Simulation summary

## BiAsSe2Te, nanosheet
DFT-PBE results
electron band mass: 0.09 m_e

## Zr3SiO8 (space group Pmmm)
LAK results
electron band mass: 0.92 m_e